Computed values

crystal, system, theory, remark, result
"bare tetragonal SrTiO3(001), SrO-ended", "ordered monolayer of the sulfonic acid C4H10O3S (R-SO3H → RSO3* + H*, R = butyl, H* on a surface anion)", optB88-vdW on rev-vdW-DF2 geometries, this kind of calculation missed its lab check, "packing density with the lowest energy per molecule (out of 2.2, 3.3 and 4.95) 2.20 molecules/nm²"
bare β-Ga2O3(010), "ordered monolayer of the alcohol C18H38O (R-OH → RO* + H*, R = octadecyl, H* on a surface anion)", rev-vdW-DF2, "this kind of calculation missed its lab check; at one density or more, includes a rearrangement of the surface", "packing density with the lowest energy per molecule (out of 1.46, 2.91 and 4.37) 1.46 molecules/nm²"
clean (110) facet of RuAl, "ordered monolayer of the thiol C6H6S (R-SH → RS* + ½ H2, R = phenyl)", BEEF-vdW on rev-vdW-DF2 geometries, "this kind of calculation missed its lab check; r2SCAN+rVV10's magnetism here may be an artefact; at one density or more, a ring has leant over, and binds through its carbons", packing density with the lowest energy per molecule (out of 3.19 and 3.99) 3.19 molecules/nm²
(001) face of bare monoclinic ZrO2, "ordered monolayer of the sulfonic acid C6H6O3S (R-SO3H → RSO3* + H*, R = phenyl, H* on a surface anion)", r²SCAN+rVV10 on rev-vdW-DF2 geometries, "this kind of calculation missed its lab check; at one density or more, includes a rearrangement of the surface", packing density with the lowest energy per molecule (out of 2.48 and 3.73) 2.48 molecules/nm²